Computed values

r2SCAN+D3(BJ) predicts that NbPtSe₃Te (Cm) has an energy of formation of -0.55 eV per atom.

OFR2 gives Sb₂AsTe₂ (C2/m) (remark: doubtful: it includes the strain energy of another functional's geometry) an energy of formation of -0.04 eV per atom.

r²SCAN predicts that LiNi₂IO₆ (R3) has an energy of formation of -1.11 eV per atom.

PET-OMat-S (machine-learned potential) gives TiSn2Te6 (R-3) (R3 order with 67% unlike pairs) (remark: doubtful: it includes the strain energy of another functional's geometry) an energy of formation of -0.29 eV per atom.

r²SCAN predicts that FePt₆Ag (I4/mmm) (remark: doubtful: it includes the strain energy of another functional's geometry) has an energy of formation of -0.11 eV per atom.

SevenNet-0 (machine-learned potential) predicts that CsCu₂Br₃ (Cmcm) has an energy of formation of -0.90 eV per atom.

SevenNet-l3i5 (machine-learned potential) gives YZrTaO₆ (P3̄1c) an energy of formation of -3.23 eV per atom.

r²SCAN predicts that dimanganese boride (I4/mcm) has an energy of formation of -0.13 eV per atom. Measurements on it find a formation enthalpy of -91.6 kJ/mol (tetragonal, 298 K).

GGA-PBEsol gives HgCu3S3Te (P3m1) an energy of formation of -0.11 eV per atom.

HSE gives Re₄Fe₂PtCo₃ (P4mm) (remark: doubtful: it includes the strain energy of another functional's geometry) an energy of formation of 0.19 eV per atom.

rMS-RPBEl predicts that Ca₃Ag₂In (P4/mmm) has an energy of formation of -0.35 eV per atom.

optB86b-vdW predicts that K₂MnI₆ (Fm3̄m) (remark: doubtful: it includes the strain energy of another functional's geometry) has an energy of formation of -1.15 eV per atom.

r²SCAN predicts that AuSnBi (P4̄3m) has an energy of formation of 0.01 eV per atom.

r2SCAN+SOC predicts that Sc2Y2GaSb5 (R-3m) (remark: doubtful: it includes the strain energy of another functional's geometry) has an energy of formation of -0.91 eV per atom.

r²SCAN predicts that Mg₄Au₈Al₃Si (Pm3̄m) has an energy of formation of -0.39 eV per atom.

LAK predicts that Mg₃Ag₂P₂S (P4/mmm) (remark: doubtful: it includes the strain energy of another functional's geometry) has an energy of formation of -0.47 eV per atom.

OFR2 predicts that ScAuSn (P6₃/mmc) has an energy of formation of -0.60 eV per atom.

GAM gives W₃RuS₄ (P1̄) (remark: doubtful: it includes the strain energy of another functional's geometry) an energy of formation of 0.12 eV per atom.

GGA-PBEsol gives Hf5MoRu4 (P4/mmm) an energy of formation of -0.61 eV per atom.

PET-OMat-S (machine-learned potential) gives CaFeIrGe2 (C2) an energy of formation of -0.49 eV per atom.

HSE06+D3(BJ) gives C8H18N2O4 (C2/m) (remark: doubtful: it includes the strain energy of another functional's geometry) an energy of formation of -0.46 eV per atom.

MACE-MPA-0 (machine-learned potential) predicts that BaTeP₂O₈ (C2/m) has an energy of formation of -2.32 eV per atom.

HSE predicts that Zr3PtNiAgAl3 (P-62c) (remark: doubtful: it includes the strain energy of another functional's geometry) has an energy of formation of -0.72 eV per atom.

MACE-MPA-0 (machine-learned potential) predicts that Ta₃FeNi (Cmme) has an energy of formation of -0.09 eV per atom.

GGA-PBEsol gives CaPt₆B₂ (P6/mmm) an energy of formation of -0.54 eV per atom.

OFR2 predicts that TaPt₂ (Fd3̄m) has an energy of formation of -0.25 eV per atom.

PBEsol+D3 predicts that MgCd4Se2Te3 (R3m) (remark: doubtful: it includes the strain energy of another functional's geometry) has an energy of formation of -0.39 eV per atom.

SevenNet-l3i5+D3(BJ) (machine-learned potential) predicts that As₂SO₂ (P1) (P1 ordering, 56% unlike pairs) has an energy of formation of -0.82 eV per atom.

DFT-LDA predicts that U₂Rh₂Ga (P4/mbm) (remark: doubtful) has an energy of formation of -0.30 eV per atom.

rVV10 gives C₈H₈O₂Te₂ (P1̄) an energy of formation of -0.14 eV per atom.

SCAN+rVV10 predicts that InGa₃N₂As₂ (P3m1) has an energy of formation of -0.17 eV per atom.

DFT-LDA predicts that KZr₃O₆ (Cm) (remark: doubtful: it includes the strain energy of another functional's geometry) has an energy of formation of -3.37 eV per atom.